Formula, Symmetry, Case, Functional, Remark, Result
monoclinic Pb2(C2O4)Cl2, #12, -, r2SCAN, without LO-TO splitting, highest Γ-point phonon frequency 1650 cm-1
Sr2Sb2O7, Imma, -, r2SCAN, -, peak center of the strongest Raman line 649 cm-1; percentage contribution of the strongest mode to the total integrated Raman intensity 52; scattering efficiency per unit path length and solid angle of the strongest Raman peak 210 ×10⁻⁹ per cm per sr; sum of the scattering efficiencies of all Raman lines 390 ×10⁻⁹ per cm per sr; average electronic dielectric constant 3.70
PtSe2, R-3m, at 600 K, r2SCAN+rVV10, -, upper cut-off frequency enclosing 50% of the integrated spectral thermal conductivity κ(ω) for 100 nm grains 75 cm-1; upper cut-off frequency enclosing 90% of the integrated spectral thermal conductivity κ(ω) for 100 nm grains 130 cm-1
monoclinic Cd2Zn2TeSe3, #5, -, HSE06 + SOC, -, intrinsic electron or hole concentration at 900 K 7.4e+14 cm^-3
triclinic ZnIn2TeSe3, #1, electron transport, r2SCAN + SOC, -, maximum PF/τ at 300 K with a Seebeck coefficient of at least 100 μV/K in magnitude 1.5 ×10¹⁰ W/(m K² s); maximum PF/τ at 600 K with a Seebeck coefficient of at least 100 μV/K in magnitude 4.0 ×10¹⁰ W/(m K² s); maximum PF/τ at 900 K with a Seebeck coefficient of at least 100 μV/K in magnitude 9.7 ×10¹⁰ W/(m K² s)
cubic CoMnCr4S8, #216, -, r2SCAN, -, root-mean-square displacement of Co along one axis at 0 K 0.043 Å; root-mean-square displacement of Mn along one axis at 0 K 0.045 Å; root-mean-square displacement of Cr along one axis at 0 K 0.041 Å; root-mean-square displacement of S along one axis at 0 K 0.048 Å
triclinic Zr15VO32, #1, -, r2SCAN+U and HSE06, signs depend on the cell's orientation, piezoelectric constant e11 -0.16 C m⁻²; piezoelectric constant e12 -0.15 C m⁻²; piezoelectric constant e13 -0.13 C m⁻²; piezoelectric constant e14 -0.14 C m⁻²; piezoelectric constant e15 0.16 C m⁻²; piezoelectric constant e16 -0.26 C m⁻²
Sr3CaS4, Cmmm, at 300 K, r2SCAN+rVV10, -, "phononic part of the thermal conductivity 8.9 W/m·K; lattice thermal conductivity κ_pure of isotopically pure material 9.0 W/m·K; κL at 100 nm grain size 4.8 W/m·K; phonon thermal diffusivity Dph 5.9 mm²/s; CV per unit volume 1.49 MJ/(m³ K); anharmonic linewidth/frequency (heat-capacity-weighted, %) 0.98"